| Formula | Space group | Case | Functional | Remark | Result | lab value |
|---|---|---|---|---|---|---|
| Ba2HfZrO6 | Fm-3m, no. 225 | under uniaxial strain of +3% in the [110] direction | PBE | - | cell volume per atom 15.3 A^3/atom | - |
| MgAl2S2Se2 | I41md, no. 109 | - | PBE | - | directional harmonic mean hole mass ⟨1/m_h*⟩⁻¹ 0.477 m_e | - |
| TiSnPt2S8 | C2/m, no. 12 | biaxially strained by +3.6% in the (001) plane | GFN1-xTB (tight binding) | doubtful: it relaxed to a cell whose proportions differ from the given one's by over 8% | electron band mass 1.12 m_e | - |
| InBAsSb | Pmm2, no. 25 | - | HSE06+D3(BJ) | - | calculated energy gap 0.00 eV | - |
| Ga4AlP3As2 | Cm, no. 8 | - | PBE | - | calculated energy gap 1.44 eV | - |
| mixed-valence perovskite CsAuCl3 | - | under uniaxial strain of +0.8% in the [001] direction | PBE | - | calculated E_g^dir 0.581 eV | - |
| Tl2InI3 | Cmmm, no. 65 | - | LDA | - | directional harmonic mean hole mass ⟨1/m_h*⟩⁻¹ 0.264 m_e | - |
| In2Ga8As5Sb5 | Cm, no. 8 | biaxially strained by -2% in the (001) plane | PET-OMat-S (machine-learned potential) | - | strain-induced change in total energy 6.953 meV atom⁻¹; average of the two in-plane principal stresses (tension taken as positive) -2.028 GPa | - |
| GaAlP2 | Ima2, no. 46 | - | PBEsol | - | formation energy from the elements -0.49 eV/atom | - |
| Mg2LaNi9 | R-3m | +1% biaxial strain in the (0001) plane, other dimensions held | PET-OMat-S (machine-learned potential) | - | strain-induced change in total energy 2.407 meV atom⁻¹; average of the two in-plane principal stresses (tension taken as positive) 2.761 GPa | - |
| FeCo3 | Cmmm, no. 65 | biaxially strained by -1.2% in the (001) plane | MEAM (force field) | - | cell volume per atom 11.1 A^3/atom | - |
| Pd4PbSi | Pmmn, no. 59 | - | PBE | - | average DOS within approximately ±0.4 eV of the Fermi level 0.495 states/eV per atom | - |
| cadmium(II) telluride | P63/mmc, no. 194 | at 1 gigapascals | WC | - | calculated energy gap 0.00 eV | CdTe (zincblende, F-43m) at ambient pressure: band gap = 1.56 eV (300 K) |
| Co5Pd2 | C2/m, no. 12 | biaxially strained by +1.5% in the (100) plane | PBEsol | - | average DOS within approximately ±0.2 eV of the Fermi level 1.075 states/eV per atom; spin polarisation in the vicinity of the Fermi level -72.27 %; max. atomic spin moment m_s 1.801 μB; average of the two in-plane principal stresses (tension taken as positive) 5.376 GPa | - |
| CrMoC2 | P4/mmm, no. 123 | - | PBEsol | without LO-TO splitting | ω_max(Γ) 598 1/cm | - |
| ScLuTi2O6 | P-3m1, no. 164 | at 5 gigapascals | PBE | - | magnetic moment 0.10 μB/atom | - |
| WVO4 | Cmmm, no. 65 | - | PET-OMat-S (machine-learned potential) | doubtful: it relaxed to a cell whose proportions differ from the given one's by over 8%; without LO-TO splitting | ω_max(Γ) 823 1/cm | - |
| PdCoOTe | R3m, no. 160 | - | PBEsol | - | average DOS within approximately ±0.2 eV of the Fermi level 0.655 states/eV per atom; average electron speed at the Fermi level 3.221 10⁵ m/s; spin polarisation in the vicinity of the Fermi level -22.84 %; max. atomic spin moment m_s 1.999 μB | - |
| SmRh2InBi | I4mm, no. 107 | - | PBEsol | - | magnetic moment 1.19 μB/atom | - |
| Hf3ZrMoWN6 | R3, no. 146 | biaxially strained by +2.4% in the (0001) plane | r2SCAN | - | average DOS within approximately ±0.4 eV of the Fermi level 0.442 states/eV per atom; strain-induced change in total energy 18.72 meV atom⁻¹; average of the two in-plane principal stresses (tension taken as positive) 10.25 GPa | - |
| Cu6S5Se | P3m1 | - | MACE-MPA-0 (machine-learned potential) | - | G_H 19.72 GPa; polycrystalline Young's modulus (Hill) 54.17 GPa; elastic stiffness constant C11 97.82 GPa; elastic stiffness constant C12 61.13 GPa; elastic stiffness constant C13 52.42 GPa; elastic stiffness constant C33 116.2 GPa | - |
| RuCo4Si10 | I4/mmm, no. 139 | biaxially strained by +1% in the (001) plane | PBE | - | lattice parameter a 3.814 Å; cell parameter along the c axis 27.50 Å; crystallographic density D_x 5.127 g/cc; mean nearest-neighbour (NN) spacing 2.331 Å; shortest Si–neighbor distance in the first coordination shell 2.317 Å; distance from silicon to the furthest atom in its first coordination sphere 2.697 Å | - |
| full-Heusler VNi2Sn | - | - | PBEsol | - | magnetic moment 0.15 μB/atom | - |
| Sc2InN3 | P-3m1 | +2.4% biaxial strain in the (0001) plane | PBE | - | strain along the (0001) plane normal -1.167 % | - |
| YTaCu2Si4 | P4mm, no. 99 | biaxially strained by +2.4% in the (110) plane | PBEsol | - | lattice parameter a 3.659 Å; cell parameter along the c axis 9.598 Å; crystallographic density D_x 6.586 g/cc; mean nearest-neighbour (NN) spacing 2.516 Å; shortest Cu–neighbor distance in the first coordination shell 2.366 Å; distance from copper to the furthest atom in its first coordination sphere 2.634 Å | - |
| LiErSe2 | R-3m, no. 166 | - | PBEsol | - | average electron speed at the Fermi level 0.885 10⁵ m/s; max. atomic spin moment m_s 2.722 μB | - |
| CsKPtF6 | F-43m, no. 216 | under uniaxial strain of +3% in the [111] direction | PET-MAD-S 1.6 (machine-learned potential) | - | cell volume per atom 18.6 A^3/atom | - |
| 2H-SiGe | - | - | r2SCAN | - | cell volume per atom 21.3 A^3/atom | - |
| CdBe4STe4 | Imm2, no. 44 | - | MACE-MPA-0+D3(BJ) (machine-learned potential) | without LO-TO splitting | ω_max(Γ) 535 1/cm | - |
| W2SSeTe2 | P3m1, no. 156 | at 2 gigapascals | LDA | - | calculated energy gap 0.42 eV | - |
| PbSiCl6 | C2 | -1.2% uniaxial strain along [100] | PBE+D3(BJ) | - | cell volume per atom 27.9 A^3/atom | - |
| InBAs2 | P-4m2 | +4.5% biaxial strain in the (001) plane | PBE | - | average DOS within approximately ±0.2 eV of the Fermi level 0.052 states/eV per atom; strain-induced change in total energy 29.39 meV atom⁻¹; average of the two in-plane principal stresses (tension taken as positive) 4.708 GPa | - |